{"formula": "Li₆CoFe(CO₃)₂(PO₄)₂", "sg": "Pm, monoclinic", "xc": "r²SCAN+U shifted to the HSE06 gap", "refractive index at long wavelengths": 1.64, "electronic permittivity": 2.70, "refractive index at 589 nm": 1.66, "birefringence at long wavelengths": 0.086, "birefringence at 589 nm": 0.090, "Abbe number": 59}
{"formula": "NiNpMoO₆", "sg": "P3̄1c, trigonal", "xc": "r²SCAN+U", "field gradient Vzz (Ni) [×10²¹ V/m²]": -1.19, "field gradient's asymmetry (Ni)": 0.00, "quadrupole coupling size (Ni) [MHz]": 4.65, "highest NQR line (Ni) [MHz]": 2.33, "field gradient Vzz (Mo) [×10²¹ V/m²]": 14.9, "field gradient's asymmetry (Mo)": 0.00}
{"formula": "Zr₆AlN", "sg": "R3̄, rhombohedral", "xc": "r2SCAN", "nearest neighbours (Zr–N) [Å]": 2.25, "nearest neighbours (Zr–Al) [Å]": 3.10}
{"formula": "SrAu₂GeS₄", "sg": "I222, orthorhombic", "xc": "r²SCAN+rVV10", "computed least direct gap with spin-orbit coupling [eV]": 1.22}